DFT results

[DFT-HSE06] Mg4CdZnSe6 (P2/m): theoretical largest energy gap near the Fermi level = 1.505 eV, theoretical energy gap between occupied and unoccupied states = 1.505 eV
[DFT-HSE06] MgVO2 (I41/amd), Na substituting for Mg, 1 in 8 (remark: doubtful: the k-mesh, or the interpolation on it, may be too coarse): theoretical largest energy gap near the Fermi level = 0.503 eV, theoretical energy gap between occupied and unoccupied states = 0.222 eV